a Si dangling bond (backed by three O) near the interface of SiO2 on Si(001), 3.1 Å into the amorphous SiO2 from interface 1 by HSE06 (remark: one site in one model; this method missed its lab check) => one third of the trace of the 29Si hyperfine tensor A, atom with the most spin, charge state 0 -1276.7 MHz
O vacancy with added 2 H near the interface of nitrided SiO2 on the polar faces of 4H-SiC, 0.9 Å into the amorphous SiO2 from interface 1, the Si face, (0001), of 4H-SiC against nitrided SiO2 by HSE06 (remark: one site in one model; the passivant doesn't stay bonded at the defect; this method missed its lab check) => one third of the trace of the 29Si hyperfine tensor A, atom with the most spin, charge state +3 -13.9 MHz